First-principles data

Q: What does r²SCAN give for SrLa4Ti4O15 (P-3c1)?
A: The formation enthalpy is -3.60 eV per atom.